Computed values

Compound & Symmetry & System & Theory & Remark & Result \\
\hline
tetragonal Ti₂N & P4₂/mnm & He interstitial, preferred site, He(g) reference state & PBEsol on rescaled r2SCAN geometries & not checked against measurements & energy of solution ΔE_sol (ZPE not included) 2.90 eV; zero-point-corrected dissolution energy (zero-point term from r²SCAN) 2.96 eV \\
gaseous Cu(OiPr) & - & name: isopropoxocopper & binary-encounter-Bethe (BEB) theory on G0W0 levels//ωB97X-D3(BJ) & not checked against measurements & total electron-impact ionization cross section at 70 eV 14.6 Å²; total electron-impact ionization cross section at 100 eV 14.7 Å²; total electron-impact ionization cross section at 200 eV 12.7 Å²; total electron-impact ionization cross section at 500 eV 8.17 Å²; total electron-impact ionization cross section at 1000 eV 5.18 Å² \\
HF₂⁻-mediated Ge–Si bond breaking with NH₄⁺ participation in the SiGe model compound GeH₂(OH)-SiH₃ in water & - & explicit solvation by 3 extra waters, 1 molar etchant in preassociated form, direct channel, not via an adduct & ωB97M-V/SMD//B3LYP-D4 & this method missed its lab check & ΔG of the reactant complex vs. separated reactants (25 °C) 22.8 kJ/mol; G(TS) − G(separated reactants) at 25 °C for forming Ge-F, breaking Ge-Si and transferring H 150.4 kJ/mol; ΔGPC relative to isolated reactants (T = 25 °C) -18.6 kJ/mol \\
a shorted capacitor of wurtzite GaN (0001) between MoO2-ended SrMoO3(001) electrodes & - & 8 cation planes thick, cubic perovskite SrMoO3 strained to fit the film, abrupt single-domain model & PBEsol on r2SCAN+rVV10 geometries & the same calculation in HSE06 missed its lab check; a band edge is near the Fermi level in r2SCAN+rVV10, so carriers may spill into the film; in GaN, electron barriers came out too high and hole barriers too low & electron barrier height for polarization directed away from the interface 1.19 eV; electron Schottky barrier height with polarization pointing toward the interface 0.11 eV; EF − EV at the interface that the polarisation points away from 0.74 eV; hole SBH at the interface on the head side of the polarization vector 1.82 eV \\
hydrogen-terminated silicon (111) surface with one H on each topmost atom & - & one impact of a neutral 25 eV Ar atom, perpendicular incidence, path 1.72 Å from H lying 1.5 Å above the top and 1.72 Å from Si lying at the top itself, slab temperature 0 K, depths referenced to the highest host atom, positive downward & r2SCAN molecular dynamics & one trajectory, not a mean & PE gain (t = 39.7 fs) 9.33 eV; PE gain (t = 47.6 fs) 9.70 eV; PE gain (t = 75.4 fs) 16.78 eV; PE gain (t = 205.8 fs) 15.49 eV; PE gain (t = 369.1 fs) 13.61 eV; PE gain (t = 532.1 fs) 11.13 eV \\
Cl-terminated Si₀.₅Ge₀.₅(100)-(2×1) with one Cl per dimer atom & - & etch step (*Ge)GeCl3 + H(g) → *Ge• + GeHCl3(g) (H• breaking the last Ge-Ge back bond; once the site has reacted with 2 Cl2), at a site with one Ge that starts bonded to Cl at 2.17, Cl at 2.17, Cl at 2.19 and Ge at 2.57 Å, whose 2.57 Å bond breaks, 1.22 nm² cell & transition-state theory on r2SCAN+rVV10 & this method missed its lab check on barriers; a lower path may exist; includes the strain of a crowded layer; one random arrangement of the alloy; semilocal DFT tends to lower or remove radicals' barriers & log10 reaction rate (s⁻¹ per free site, from gas, 1 Torr, 25 °C) 1.4; log10 reaction rate (s⁻¹ per free site, from gas, 1 Torr, 250 °C) 3.0; log10 reaction rate (s⁻¹ per free site, from gas, 1 Torr, 600 °C) 3.8 \\
reaction Zr(N(CH3)2)2* + H* → Zr(N(CH3)2)* + HN(CH3)2* on Al-terminated D023-ZrAl3(110) & - & - & harmonic transition-state theory on r2SCAN+rVV10//rev-vdW-DF2 & the same calculation in rev-vdW-DF2 missed its lab check on barriers; the saddle is only one stage's, and another may be higher; DFT didn't follow the whole path & log10 of the forward reaction rate per site in s⁻¹ at unit coverages and 200 °C -3.5; log10 of the forward reaction rate per site in s⁻¹ at unit coverages and 300 °C -0.4; log10 of the forward reaction rate per site in s⁻¹ at unit coverages and 400 °C 1.8; base-10 logarithm of the per-site reverse rate constant in s⁻¹ at 300 °C and unit coverages 6.0 \\
rutile GeO₂ (P42/mnm) containing 1.5×10²¹ cm⁻³ substitutional Zr on Ge sites (4.17% site fraction) & - & neutral dopants on a regular lattice, r2SCAN cell of the dopant-free crystal & r2SCAN & not checked against measurements & direction-averaged linear strain of the lattice at zero stress 0.547 %; stress-free strain along c 0.640 %; in-plane lattice strain (⊥ c) on relaxing the cell 0.501 %; linear lattice dilation per unit dopant density 3.67 Å^3; theoretical ΔEg from dopant-induced strain only -0.232 eV \\